{"compound": "interstitial Zr inside the layer in free-standing monolayer ZrNCl (β)", "method": "r²SCAN+rVV10", "remark": "the same atoms are lower as another defect; not checked against measurements", "formation energy in the 0 charge state from hcp Zr [eV]": 3.75}
{"compound": "aluminium antimonide", "space_group": "F-43m, #216", "system": "cleavage along the (111) plane, cut between atomic planes 2.67 Å apart, with Al outermost on one side and Sb on the other", "method": "DFT (r2SCAN)", "remark": "not checked against measurements", "peak tensile stress in unrelaxed cleavage [GPa]": 13.1, "opening displacement at peak traction [angstrom]": 0.66}
{"compound": "Mg-segregated Ru(0001)/wz-AlN(000-1) coincidence interface, N-terminated", "system": "one solute atom per 0.76 nm², matched at 4:3 surface cells, rotated by 30°, AlN strained by 0.5% and 0.5%", "method": "DFT (r2SCAN)", "remark": "this method missed its lab check; an idealized interface, with no sites tried inside the AlN", "free-surface minus interface segregation energy per solute atom (Rice-Wang, negative = embrittling), with the solute on the Ru fracture surface [eV]": 0.06, "ΔW_sep (solute on the Ru fracture surface) [J/m2]": 0.01}
{"compound": "InAlP2 (P-4m2) with Se on 6.25% of the P sites (1.4×10²¹ cm⁻³)", "system": "ordered alloy, periodic array of neutral dopants, at the undoped r2SCAN lattice, no spin-orbit coupling", "method": "HSE06 on r²SCAN geometries", "remark": "this method missed its lab check", "calculated ΔEg (undoped host, same electron density, jellium background) [eV]": -0.070}
{"compound": "clean Ir(111) surface", "system": "band of the C-H stretch of CH3 bonded to N (the lower in wavenumber of 2 such; 3 modes per cell) at the reacting site after the step Hf(NMe2)4 → Hf(NMe2)3* + NMe2*, 1.0 nm² cell", "method": "DFT-PBEsol", "remark": "such values missed their lab check in r2SCAN+rVV10; the product may have lower forms", "intensity-weighted average harmonic wavenumber [cm⁻¹]": 2746}
{"compound": "nucleophilic cleavage of the Si–Cl bond in Si(SiH3)3–Cl (a cluster model for Si following a halogen etch) by the F⁻ anion in aqueous media", "system": "4 further explicit waters, etchant at 1 mol/L, associative path", "method": "LC-ωPBE-D3(BJ)/SMD//B3LYP-D4", "remark": "this method missed its lab check; rough, as its top isn't a saddle", "ΔG‡ at 25 °C (maximum rise in G from the reactants or any prior minimum) [kJ mol⁻¹]": 31.2, "log10 of the pseudo-first-order Eyring rate constant per bond in s⁻¹ at 25 °C and 1 mol/L etchant": 7.3}
{"compound": "tetragonal strontium titanium trioxide", "space_group": "I4/mcm, #140", "system": "V_Ti, net spin 1 μB at charge -1 and 0 μB at charge -2, in a metastable form at charge -1", "method": "DD-r²SCAN + one-dimensional multiphonon theory with HSE06 coupling", "remark": "one charge is never the lowest (negative U); depends on the cell's size; may include a distortion of the host itself; from an extrapolated curve; other routes probably dominate; such values missed their lab check badly, and real capture can be far faster", "hole capture cross section by direct multiphonon emission at room temperature for the defect in charge state -2 [cm²]": 4e-15}
{"compound": "fluorinated anatase TiO2(101), with 5.2 terminal F and 5.2 bridging F per nm², after adsorbing 5.2 HF per nm²", "system": "reaction HF(g) → HF(surface, split or whole), 1.16 nm² cell", "method": "r²SCAN+rVV10", "remark": "not checked against measurements; a rebuilt layer, which a real surface needn't reach", "coverage-averaged reaction energy, 0 → this coverage [eV]": -0.78, "average reaction energy from 3.4 per nm² to this coverage [eV]": -0.74}
{"compound": "B2H6 on Ge(100)-(2×1) where every dimer carries one OH on one atom and one H on the other, the OH always on the same side of the row", "system": "coverage 0.78 per nm², intact", "method": "HSE06-D3//r²SCAN+rVV10", "remark": "not checked against measurements", "E_ads (negative for stable adsorption) [eV]": -0.34}
{"compound": "Mo(110)/w-Al0.67Sc0.33N(0001)/Mo(110) capacitor in short circuit", "system": "8 cation planes thick, ordered alloy with zigzag chains of the rarer cation, bcc Mo strained to fit the film, single domain, with Y in place of all the outermost cations at its top interface, polarized away from the top interface", "method": "LDA on r²SCAN+rVV10 geometries", "remark": "the same calculation in HSE06 missed its lab check; carriers spilled into the film in r2SCAN+rVV10, so barriers and fields reflect a pinned band edge, not the interface", "Φn (P pointing away from the interface) [eV]": -0.48, "electron Schottky barrier height with polarization pointing toward the interface [eV]": 1.26, "p-type Schottky barrier with polarisation pointing away from the interface [eV]": 3.34, "Schottky barrier for holes ΦBp (P toward the contact) [eV]": 1.60}
{"compound": "a-In–Ga–Zn–O with cation ratio In:Ga:Zn = 1:1:2", "system": "In atom (bonded to 6 O; 3.86 Å from the defect) at an O vacancy holding one H (charge -1; as H on metal; the missing O was bonded to 2 In and 2 Zn; nearest metals Zn at 1.7 Å, Zn at 2.0 Å, In at 2.1 Å, In at 2.1 Å and In at 3.1 Å)", "method": "DFT (r2SCAN)", "remark": "not checked against measurements; a learned potential made the glass; it may ionize in a larger cell; metals trap two of the electrons, and in HSE06 such forms are almost never as stable as charge +1; without the cell's charged background, about 0.2 eV higher per unit of positive charge; with the core hole its sign may differ", "initial-state In 1s core-level shift (CLS) from the mean In binding energy in the defect-free film [eV]": 0.27, "initial-state In 1s core-level shift (CLS) from the same atom's binding energy in the pristine structure [eV]": -0.03}
{"compound": "initially clean asymmetric-dimer Si(100)-p(2×2) with Br added to a coverage of 5.1 × 10¹⁴ atoms/cm²", "system": "recoil ejection of Br from the surface, kick along the outward normal to the Br atom, which has 1 Br-Si bond to the surface and is outermost, 1.18 nm² cell at 0 K", "method": "r²SCAN molecular dynamics", "remark": "this method missed its lab check on differences between elements' cohesive energies; from the kinematics of one elastic head-on hit from behind, so not a sputtering threshold", "E_min for He ions to deliver the threshold recoil [eV]": 26.3, "E_min for Ne ions to deliver the threshold recoil [eV]": 7.43, "E_min for Ar ions to deliver the threshold recoil [eV]": 5.38, "E_min for Kr ions to deliver the threshold recoil [eV]": 4.78, "E_min for Xe ions to deliver the threshold recoil [eV]": 5.08, "electron beam energy at the knock-on threshold [keV]": 152}